crystal, system, functional, remark, bond length d_Ge–F in the product for the bond formed in the reaction [Å]
clean Si0.5Ge0.5(100)-p(2×2) with buckled dimers, "etch step (*Ge)2(*SiF)GeF → (*Ge)2GeF2 + *Si (F moving from its neighbour; once the site has reacted with 1 F2), simulation cell of 1.22 nm²", r2SCAN+rVV10, one random arrangement of the alloy, 1.83